Computed values

compound; space group; case; functional; remark; result
AlN; -; Sc-on-Al substitution adjacent to a Zr-on-Al substitution (Sc_{Al}–Zr_{Al}), charge -1, spin 1, about Cs symmetry, nucleus: Al with 4 N at 1.83 to 1.90 Å, 3.24 Å from the atom with the most spin, mean of 2 alike; HSE06 hybrid DFT; the sign means little, as η is near 1; "²⁷Al quadrupolar coupling constant -3.04 MHz; η_EFG 0.97"
α-Al2O3; R-3c; Hf on Al's site next to a vacancy of Al, charge -1, spin 1/2, about C1 symmetry, nucleus: Al with 6 O at 1.85 to 1.94 Å, 1.89 Å from the atom with the most spin; HSE06 hybrid DFT; -; "²⁷Al quadrupolar coupling constant -3.66 MHz; η_EFG 0.60; net spin within the atom's Voronoi cell -0.005 electrons; PAW-sphere s spin population of the atom -0.002 electrons; p-projected spin magnetization within the atom's PAW sphere -0.004 electrons; d contribution to the site's PAW-sphere spin magnetisation -0.001 electrons"